{"formula": "Hf0.5Zr0.5O2 (Pca2₁) doped with Ce at 6.25% of the cation sublattice", "case": "(001) film, in-plane biaxial strain -1%, a single quasi-random Hf15Zr15Ce2O64 configuration", "xc": "r2SCAN+rVV10", "Ce effective coordination number": 6.7, "d_mean(Ce), bond length [Å]": 2.255, "Hf effective coordination number": 6.8, "d_mean(Hf), bond length [Å]": 2.128, "Zr effective coordination number": 6.8, "d_mean(Zr), bond length [Å]": 2.140}